Simulation summary

| Crystal | Space group | Case | Theory | Remark | Result |
|---|---|---|---|---|---|
| Ca6S8Zr | Fm-3m, #225 | - | optB88-vdW | - | enthalpy of formation -2.3 eV atom⁻¹ |
| strontium orthogermanate | I4/mmm, #139 | - | LAK | - | calculated VBM–CBM gap 3.8 eV |
| chalcopyrite silver gallium ditelluride | - | -1.5% (110) biaxial strain | DFT (r2SCAN) | without LO-TO splitting | highest-frequency Γ mode without LO–TO splitting 207 cm^-1 |
| CaMgTl2BrCl5 | P1 | - | DFT (r2SCAN) | - | enthalpy of formation -1.9 eV atom⁻¹ |
| Pb4GeSn3 | Cmm2 | +2.4% uniaxial strain along [001] | DFT (r2SCAN) | without LO-TO splitting | highest-frequency Γ mode without LO–TO splitting 188 cm^-1 |
| AuCuRb2Se2 | C2/m, #12 | ε_[001] = +1%, uniaxial | DFT (LDA) | - | calculated VBM–CBM gap 1.3 eV |
| CuIrW2 | Fmmm, #69 | - | HISS | - | V/N 14 A^3/atom |
| ILaO4Y2 | P4/mmm, #123 | in the unit cell of LaSb2O4I | DFT (r2SCAN) | - | lowest optical-branch frequency at the BZ center (negative for an imaginary mode) 16.65 cm^-1 |
| InMgZr2 | Cmmm, #65 | - | DFT (r2SCAN) | - | DOS near EF (about ±0.2 eV) 0.716 states/eV per atom; average electron speed at the Fermi level 3.680 10⁵ m/s; ħω_p (directional average) 4.060 eV; bulk resistivity × MFP, directional mean 14.22 10⁻¹⁶ Ω m² |
| Ba2Mg2S3Se | Pmm2, #25 | ε_[001] = +2%, uniaxial | DD-r²SCANH | - | calculated VBM–CBM gap 3.7 eV |
| palladium(IV) oxide | R-3m, #166 | - | LDA+U | - | me* 0.76 m_e |
| CoB | Pnma | +4.5% shear strain between [001] and [010] | MACE-MPA-0 (machine-learned potential) | - | lowest optical-branch frequency at the BZ center (negative for an imaginary mode) 170.6 cm^-1 |
| Ga3InP2Sb2 | Amm2, #38 | in the unit cell of InGa3P2As2 | DFT (r2SCAN) | - | calculated VBM–CBM gap 0.3 eV |
| Li2ScSe4Y | P2/m, #10 | - | DFT-PBEsol | - | V/N 21 A^3/atom |
| YClBr2 | C2/m | +1.5% biaxial strain in the (001) plane | rVV10 | - | calculated direct band gap 3.617 eV |
| HfInIrRh | I-4m2, #119 | - | MACE-MPA-0 (machine-learned potential) | - | lowest optical-branch frequency at the BZ center (negative for an imaginary mode) 100.4 cm^-1 |